Formula	Space group	Case	Functional	Remark	Result
amorphous HfO2 on amorphous In3GaZn2O8	-	In atom (bonded to 6 O at 2.03 to 2.36 Å; bonded to the added O; 0.9 Å into the amorphous In3GaZn2O8 from the interface) at interstitial O (charge -2; 0.7 Å into the amorphous HfO2 from the interface) in a stack	r²SCAN ΔSCF on HSE06 geometries	atoms' shifts narrowly missed their lab check; one small model of the interface; includes a wider rearrangement of the stack	ΔEB(In 3d) relative to the same atom in the defect-free system -0.86 eV
Ni	Fm3̄m	stretched along [100], otherwise unconstrained	DFT-PBEsol	past the first instability in PBEsol	deformation energy ΔE at 45% strain in tension 785.1 meV/atom
Si2 Ti1	Cmcm	vacancy-assisted Y migration, replacing titanium, paired with a titanium vacancy, with a < c < b	RPBE on r²SCAN geometries	the same calculation in r2SCAN missed its lab check; an upper bound	extrinsic diffusion activation energy (fixed vacancy concentration) 5.14 eV
cleavage of the Si–Si bond in the Si cluster model Si(OH)₃-SiH₂SiH₃ by aqueous HF₂⁻	-	1 M etchant, 3 more waters treated explicitly, associative channel	PBE0-D3(BJ)/SMD//B3LYP-D4	this method missed its lab check	ΔG‡ at 25 °C (maximum rise in G from the reactants or any prior minimum) 55.4 kJ/mol; log₁₀(k_TST/s⁻¹) per bond (25 °C, [etchant] = 1 M) 3.1
bare (010) β-Ga₂O₃	-	C atom (in CH3AlCl; bonded to 3 H and Al) of reacted AlMe2Cl (split into CH3AlCl (on Ga and O) and CH3 (on Ga)), surface coverage 0.73 nm⁻²	PBEsol ΔSCF on r²SCAN+rVV10 geometries	not checked against measurements; the surface is metastable, as it has a lower form; other products may be lower	shift in C 1s binding energy from that of C bonded to 3 H and Al in gas-phase dimethylaluminum chloride (DMAC) -0.60 eV
hexagonal GaN	-	As_N-Li_Ga associate, charge -1, spin 1/2, about C3v symmetry, nucleus: Ga with 3 N at 1.93 to 1.95 Å and 1 As at 2.30 Å, 2.3 Å from the atom with the most spin, mean of 3 alike	r²SCAN on HSE06 geometries	the isotropic part lacks core polarization; in a test radical the isotropic part was over 25% off the all-electron value	⁶⁹Ga isotropic hyperfine coupling -6.06 MHz; ⁶⁹Ga anisotropic hyperfine parameter b (A∥ = a + 2b) 6.68 MHz
α-Al₂O₃(11̄02) after hydroxylation, with 4.1 OH/nm² in terminal and 4.1 OH/nm² in bridging positions	-	N atom (bonded to 2 H and C, and to Al of the surface; donating 2 H bonds to O) of intact adsorbed aniline, surface coverage 0.82 nm⁻²	r²SCAN ΔSCF on r²SCAN+rVV10 geometries	not checked against measurements	ΔEB(N 1s) relative to N bound to 2 H and C in aniline vapor -0.74 eV; initial-state part of the N 1s shift (relative to N bonded to 2 H and C in gaseous aniline) 0.49 eV; final-state (screening) part of the N 1s shift (relative to N bonded to 2 H and C in gaseous aniline) -1.23 eV
otherwise bare GaAs(111)A-(2 × 2) surface	-	reaction C2H5* + H* → C2H6(g) (recombinative desorption) at two bonded surface atoms (Ga-C2H5 and As-H), surface cell area 1.66 nm²	rev-vdW-DF2//r²SCAN+rVV10	not checked against measurements	ΔE to the non-interacting products (reaction energy) -0.59 eV; ΔEr to the adsorbed product state, prior to desorption -0.78 eV; desorption energy of the gas-phase product 0.19 eV
the reaction IrF6* → IrF5* + F* on Ir(211) precovered with 3.7 Si per nm²	-	1.09 nm² cell	optB88-vdW//rev-vdW-DF2	the same calculation in rev-vdW-DF2 missed its lab check on clean surfaces' barriers; it may split as it lands; further bonds break past the saddle	forward barrier Ea,fwd, referenced to the adsorbed reactant 0.00 eV
insertion reaction InF₃ + GeH₂ → In(GeH₂F)F₂ in the gas phase	-	-	collision theory for hard spheres 5 Å across	not checked against measurements; no saddle was found, and the real rate may be far lower; may be far slower at low pressure	decadic logarithm of an upper limit on the reaction rate constant in cm³ per molecule per second at 100 °C in the high-pressure limit -9.5; decadic logarithm of an upper limit on the reaction rate constant in cm³ per molecule per second at 200 °C in the high-pressure limit -9.5; decadic logarithm of an upper limit on the reaction rate constant in cm³ per molecule per second at 300 °C in the high-pressure limit -9.4; decadic logarithm of an upper limit on the reaction rate constant in cm³ per molecule per second at 400 °C in the high-pressure limit -9.4
ordered Hf₀.₅Zr₀.₅O₂	Pc	La_Hf-Ti_Hf associate, polar orthorhombic phase, Hf and Zr in alternate (001) planes, charge 0, spin 1/2, about C1 symmetry, nucleus: Zr with 7 O at 2.03 to 2.29 Å, 2.26 Å from the atom with the most spin	DFT-HSE06	hardly checked against measurements for such a metal; a lower, rearranged state exists; the isotropic part is numerically unsure by about 3 MHz; the isotropic part lacks core polarization	smallest-magnitude principal value of the ⁹¹Zr hyperfine tensor 5.47 MHz; zirconium-91 principal hyperfine coupling (intermediate in magnitude) 6.47 MHz; zirconium-91 principal hyperfine coupling (largest in magnitude) 6.83 MHz
the aqueous cleavage of the Si-O bond of Si(CH3)(OH)2-OSiH3 (a cluster model of a low-k organosilicate) by water	-	6 further explicit waters, in pure water, associative path	r²SCAN-D4/SMD//B3LYP-D4	this method missed its lab check	relative Gibbs energy of the pre-reactive complex (25 °C, separated reactants as zero) 0.0 kJ/mol; ΔG(separated reactants → intermediate adduct) at 25 °C 77.4 kJ/mol; G_rel(TS2) at 25 °C (Si–O bond rupture, isolated reactants = 0) 85.6 kJ/mol; Gibbs free energy of the product complex relative to the separated reactants at 25 °C 20.4 kJ/mol
Y-O bond breaking by H₂O₂(aq), without O-O scission, in Y₂O₃ modeled as an YCl₂(H₂O)-OY(OH)₂(H₂O) cluster	-	3 additional explicit H₂O, etchant at 1 mol L⁻¹, path starting with binding of the new group at the metal center	ωB97M-V/SMD//B3LYP-D4	this method missed its lab check; a structure keeps a stray imaginary mode; includes the metal's uptake of water; the metal may hold too few waters; forms with a further bridge, which can be much lower, were left out	ΔG of the first intermediate (bond unbroken, new non-aqua ligand on the metal) vs. separated reactants at 25 °C -115.1 kJ/mol
OSG network (SiCOH) of composition Si₃₂C₁₆O₄₈H₃₂ whose bridging units are 25% CH₂	-	reaction Si-C + HBr → Si-Br + H-C of one molecule with one Si-C bond, single site chosen for a low-energy transition state: bond length 1.87 Å, Si under attack with 2 O and 2 C neighbors, departing C with 2 H and 2 Si neighbors and angles to the bond of 108°, 108° and 120°	PBE0-D3(BJ) on r²SCAN+rVV10 geometries	the glass is a bond-switching model	calculated band gap at Γ of the host cell before the molecule is added 7.01 eV; calculated zone-center band gap of the supercell with the intact molecule next to the reaction site 7.07 eV; calculated Eg(Γ) at the transition state 4.82 eV; calculated cell bandgap at the Γ point after the reaction 7.09 eV
single Pt adatom at a close-packed step of Rh(100)	-	-	DFT-PBEsol	the same calculation in r2SCAN+rVV10 missed its lab check on barriers	terrace migration energy for hopping, upper terrace 1.094 eV; migration barrier along the step bottom, by hopping 0.710 eV; interlayer hopping barrier Ea, upper step edge → lower terrace 1.308 eV; Ehrlich–Schwöbel barrier via hopping (saddle-point energy at the step minus that on the terrace) 0.234 eV; activation energy for step descent via the exchange mechanism, starting at the upper edge 1.299 eV; Ehrlich–Schwöbel barrier via atomic exchange (saddle-point energy at the step minus that on the terrace) 0.225 eV
cubic CaF₂	-	O_F defect, total magnetic moment 1 μB for q = 0 and 0 μB for q = -1	HISS	such barriers missed their lab check, and real ones can be far lower	Eb,n (classical, CC diagram, q = 0 before capture) 1.36 eV; Marcus barrier for electron capture in charge state 0 1.42 eV; Marcus activation energy for hole capture by the defect in charge state -1 1.24 eV
adsorbate-free Ti(0001) surface	-	ordered monolayer of the thiol C6H6S (R-SH → RS* + ½ H2, R = phenyl), packing density 3.85 molecules/nm², 2 per supercell	rev-vdW-DF2	this kind of calculation missed its lab check; r2SCAN+rVV10's magnetism here may be an artefact; a ring has leant over, and binds through its carbons; a packing with broken molecules is lower, so the layer may not last; without spin, though the layer may be magnetic	d_SAM (top uncoated-surface atom to top adsorbate atom, excl. H) 4.1 Å
Ge-O bond-breaking step in the wet etch of GeF₃-OSi(OH)₃ (cluster model of Ge silicate) by aqueous HF with H₃O⁺	-	with 3 extra water molecules treated explicitly, 1 mol L⁻¹ preassembled etchant, via an associative pathway	ωB97M-V/C-PCM//B3LYP-D4	this method missed its lab check	relative Gibbs energy of the pre-reactive complex (25 °C, separated reactants as zero) 31.0 kJ/mol; Gibbs free energy of the first intermediate (adduct) relative to the separated reactants at 25 °C -6.1 kJ/mol; Gibbs free energy of TS2 (Ge–O bond formation) relative to the separated reactants at 25 °C 10.0 kJ/mol; relative Gibbs energy of the adduct INT2 (25 °C, separated reactants as zero) -15.6 kJ/mol; Gibbs energy ΔG of transition state 3 (hydrogen transfer step) with respect to infinitely separated reactants at 25 °C -13.5 kJ/mol; G(INT3, adduct) − G(separated reactants) at 25 °C -21.4 kJ/mol
elementary step Al(CH₃)₂Cl* → Al(CH₃)Cl* + CH₃* over the Al termination of Al₃Ta(110) in the presence of preadsorbed bromine (7.2 atoms/nm²)	-	1.4 nm² surface supercell	rev-vdW-DF2	the barrier may be far too high, as the path may not begin at the reactant's lowest pose; the surface itself rearranges; counts from the reactant's rearranged layer; the top may be too high, as its layer is in a higher form than the reactant's; may include a further rebuilding of the surface	dTS(Al-C), breaking bond 3.17 Å; imaginary frequency of the transition state (magnitude, rigid slab) 70 cm⁻¹; Q_ads^TS (Bader, net) 0.06 e; zero-point vibrational energy correction to the forward reaction barrier 0.00 eV
hydroxylated α-cristobalite SiO₂(101) (single silanols, 4.9 OH/nm²)	-	band of the bend of OH bonded to Si (mixed with the Si-O stretch of OH bonded to Si; motion of the slab's own bonds; the higher in wavenumber of 2 such; one mode per cell) at the reacting site after the step O-HfCl3* + iPrOH → O-HfCl2(OiPr)* + HCl (earlier: HfCl4 binds at O-H and loses Cl as HCl), 1.6 nm² supercell	DFT-PBEsol	not checked against measurements; another conformer than in r2SCAN+rVV10; the product may have lower forms; rough, from few k-points	infrared band strength per cell, summed over the two in-plane axes 44 km/mol
(100) HfF₄ with one additional HfF₄ unit	-	reaction Hf* + 4 F* + 2 H(Me2amd)(g) → HfF2(Me2amd)2(g) + 2 HF(g) (Me2amd = N,N'-dimethylacetamidinate) at the added Hf atom (originally bonded to 6 F), surface unit cell of 1.52 nm²	HSE06-D3(BJ)//r²SCAN+rVV10	r2SCAN+rVV10 missed its lab check on which materials etch	net reaction energy per atom removed 2.22 eV
clean (110) surface of InP	-	reaction Bi (adatom) + P (top layer) → Bi (top layer) + P (adatom) (an adatom's exchange into the top layer), surface cell area 1.47 nm²	transition-state theory on RPBE//r²SCAN+rVV10	not checked against measurements	log10 of the rate constant in s⁻¹ at 400 °C 4.7; log10 of the rate constant in s⁻¹ at 550 °C 6.2; log10 of the rate constant in s⁻¹ at 700 °C 7.3
4H-SiC	-	Mg_Si-Si_C associate, C(k) and Si(k) sites, spin moment 2 μB in the +2 charge state and 1 μB in the +1 charge state, with the +1 state in a metastable geometry	DD-r²SCAN	one charge is never the lowest (negative U); it has rearranged away from the named sites; from an extrapolated curve; such barriers missed their lab check, and real ones can be far lower	Eb,n (classical, CC diagram, q = +2 before capture) 0.67 eV
amorphous In-Ga-Zn oxide (In:Ga:Zn = 1:3:2)	-	O atom (bonded to 1 Ga and 3 Zn; to 1 Ga and 2 Zn without the defect; 3.01 Å from the defect) at an O vacancy (charge +2; the missing O was bonded to 2 Ga and 1 Zn; nearest metals Ga at 1.9 Å, Zn at 2.1 Å, Ga at 2.6 Å, Ga at 3.2 Å and Zn at 3.3 Å)	DFT-r2SCAN	such values missed their lab check; a learned potential made the glass	¹⁷O quadrupolar coupling constant C_Q 3.87 MHz; quadrupolar asymmetry 0.72
single interstitial Ni atom in a-SnO₂	-	total charge +2, EF halfway between the band edges, sample mean over cells with the metal at each cell's lowest-energy site	HSE06 on r²SCAN geometries	not checked against measurements; a learned potential made the glass; charge or spin leaves the guest in some cells; an electronic state is unsure	E_sol vs. isolated Ni atom -7.51 eV
fragmentation of adsorbed Mo(C₆H₆) into one Mo adatom and adsorbed C₆H₆ on Mo(321) already carrying 16.2 O adatoms per square nanometer	-	1.11 nm² surface supercell	RPBE//rev-vdW-DF2	the surface itself rearranges; the layer rearranges into a higher form than its reference, and a lower one may exist; a lower path may have been missed; only an estimate, as no saddle converged; the top lies below the separated reactants or products	activation energy of the reverse reaction from the separately adsorbed products -0.40 eV
non-crystalline In-Ga oxide of metal composition In:Ga = 1:1	-	O atom (bonded to 2 In and 2 Ga at 1.85 to 2.50 Å), sample 5, generated by quenching, no defect introduced	r²SCAN with semicore states	such values missed their lab check; a learned potential made the glass	¹⁷O quadrupolar coupling constant C_Q 3.60 MHz
Cl substituting for Si at the coincidence interface of tetragonal MoSi2(110) with Ru(0001)	-	substituting on the most open Si site, one solute atom per 1.24 nm², matched at 7:19 surface cells, rotated by 4.2°, Ru strained by 1.6% and 1.3%	DFT-r2SCAN	not checked against measurements; an idealized interface, with no sites tried inside the Ru	energy change on moving the solute from a substitutional site in bulk MoSi₂ to the segregation site -0.87 eV
non-crystalline In-Zn oxide of metal composition In:Zn = 1:1	-	O atom (bonded to 3 In and 1 Zn; to 4 In and 1 Zn without the defect; 2.73 Å from the defect) at an O vacancy (charge +2; the missing O was bonded to 4 In; nearest metals In at 2.2 Å, In at 2.3 Å, In at 2.4 Å, In at 2.8 Å and Zn at 3.2 Å)	HSE06 on r²SCAN geometries	such values missed their lab check; a learned potential made the glass	¹⁷O quadrupolar coupling constant C_Q -3.11 MHz
Si–O bond-breaking reaction in the etching of SiGe oxide by aqueous H₃PO₄ with H₃O⁺, modeled by the Si(OH)₃-OGe(OH)₃ cluster	-	with 3 extra water molecules treated explicitly, 1 mol L⁻¹ preassembled etchant, via an associative pathway	LC-ωPBE-D3(BJ)/SMD//B3LYP-D4	this method missed its lab check; in ωB97M-V/SMD it lies below a neighboring minimum, so is no barrier from that side	Gibbs free energy of the first transition state (Si-O bond formation) relative to the separated reactants at 25 °C 47.5 kJ/mol; free energy at 25 °C of the third activated complex (cleavage of the Si-O bond) with the separated reactants taken as zero 57.0 kJ/mol
Pd2 Si1	P6̄2m	vacancy-assisted Ge migration, Pd-site substitutional–vacancy pair, vacancy also on the Pd site	PBEsol on r²SCAN geometries	not checked against measurements; activation energies built on it missed their lab check	in-plane migration barrier, (001) plane 1.26 eV; upper limit on the migration energy for diffusion in all three dimensions 1.93 eV; highest saddle-point energy for solute jumps, relative to the most stable solute–vacancy pair 0.99 eV
AlN, layered hexagonal, buckling suppressed by constraint, cation-site dopants Mg (16.7%) and Hf (16.7%)	-	εxx = εyy = +3% referred to the wurtzite phase's (0001) plane, one SQS realization, Al₃₂Mg₈Hf₈N₄₈	r²SCAN+rVV10	-	ECN(Al) 4.1; average bond length lav of Al 1.921 Å; ECN(Mg) 4.5; average bond length lav of Mg 2.063 Å; ECN(Hf) 4.6; average bond length lav of Hf 2.063 Å